Computed values

## glassy GeO$_2$, one He atom, at one cell's bottleneck, in a ring of 8 Ge and 8 O atoms, centred 1.98 Å from the nearest atom of the undisturbed glass, closest contact He to O 2.28 Å
PBE0-D3(BJ) on r2SCAN+rVV10 geometries results
remark: not checked against measurements; a learned potential made the glass
barrier to permeation (highest point of the easiest path through the glass, relative to the free gas): 0.39 eV
barrier to diffusion (highest point of the easiest path through the glass, relative to the lowest site): 0.45 eV

## RuSi (Pm-3m), in shear on (110) along [1-10], other stresses relaxed
RPBE results
true shear stress (at 1.4% shear strain): 2.46 GPa
true shear stress (at 3.5% shear strain): 6.13 GPa
true shear stress (at 7% shear strain): 12.1 GPa
true shear stress (at 10.5% shear strain): 16.7 GPa

## clean Si(001)-2×1, reaction AlCl3(g) → AlCl2* + Cl* (dissociative adsorption; the two halves go to the two atoms of one dimer) at whichever two nearby dimer atoms give the lowest path (bare Si and bare Si), 2.36 nm² cell
r2SCAN+rVV10 results
remark: the saddle may be that of another motion
zero-point correction to the activation barrier (from the adsorbed state): 0.01 eV
zero-point correction to the transition-state energy (relative to the separated reactants): 0.04 eV

## F-covered monoclinic HfO$_2$($\bar{1}$11), 18.3 F atoms/nm², reaction Hf* + 4 F* + 4 Si(CH3)3(OCH3)(g) → Hf vacancy + Hf(OCH3)4(g) + 4 SiF(CH3)3(g) at a top Hf atom (originally bonded to 6 F; already out on the surface, 6.3 Å from its lattice site), restructured surface, 1.31 nm² supercell
HSE06-D3(BJ)//r2SCAN+rVV10 results
remark: r2SCAN+rVV10 missed its lab check on which materials etch; the surface has many rebuilt forms, and lower ones may exist; the surface is metastable, as it has a lower form
overall reaction energy per atom removed: 2.13 eV